r2SCAN run on Bi1 Pd15 Y4 (P4/mmm) finished: absorption of a small sphere in water (400 to 700 nm) = 10 μm²/μm³, absorption of a small sphere in water (700 to 1350 nm) = 5.9 μm²/μm³
r2SCAN run on La1 Mg1 Zn17 (R3m) finished: absorption of a small sphere in water (400 to 700 nm) = 8.3 μm²/μm³, absorption of a small sphere in water (700 to 1350 nm) = 2.7 μm²/μm³
r2SCAN run on P3 Tc2 (C2/m) finished: absorption of a small sphere in water (400 to 700 nm) = 6.7 μm²/μm³, absorption of a small sphere in water (700 to 1350 nm) = 4.2 μm²/μm³
r2SCAN run on TiAl3 (P63/mmc) finished: absorption of a small sphere in water (400 to 700 nm) = 10 μm²/μm³, absorption of a small sphere in water (700 to 1350 nm) = 5.0 μm²/μm³
r2SCAN run on NiRhCuSn (F-43m) finished: absorption of a small sphere in water (400 to 700 nm) = 23 μm²/μm³, absorption of a small sphere in water (700 to 1350 nm) = 7.1 μm²/μm³
r2SCAN run on Ag5 Au6 Zn1 (Cmmm) finished: absorption of a small sphere in water (400 to 700 nm) = 33 μm²/μm³, absorption of a small sphere in water (700 to 1350 nm) = 1.0 μm²/μm³
r2SCAN run on C3 O1 S2 Y6 (C2/m) finished: absorption of a small sphere in water (400 to 700 nm) = 13 μm²/μm³, absorption of a small sphere in water (700 to 1350 nm) = 4.7 μm²/μm³
r2SCAN run on Al2 Mn1 Ti1 (Cmcm) finished: absorption of a small sphere in water (400 to 700 nm) = 15 μm²/μm³, absorption of a small sphere in water (700 to 1350 nm) = 4.3 μm²/μm³
r²SCAN+rVV10 run on Ag1 Pd1 Sb2 Sr1 (I-4m2) finished: absorption of a small sphere in water (400 to 700 nm) = 16 μm²/μm³, absorption of a small sphere in water (700 to 1350 nm) = 9.2 μm²/μm³
r2SCAN run on As2 Ni4 Sr1 (R-3m) finished: absorption of a small sphere in water (400 to 700 nm) = 26 μm²/μm³, absorption of a small sphere in water (700 to 1350 nm) = 5.8 μm²/μm³
r2SCAN run on VCoNi2 (I-4m2) finished: absorption of a small sphere in water (400 to 700 nm) = 6.9 μm²/μm³, absorption of a small sphere in water (700 to 1350 nm) = 2.5 μm²/μm³
r2SCAN run on Fe2 Pa1 Sc2 (Immm) finished: absorption of a small sphere in water (400 to 700 nm) = 10 μm²/μm³, absorption of a small sphere in water (700 to 1350 nm) = 3.2 μm²/μm³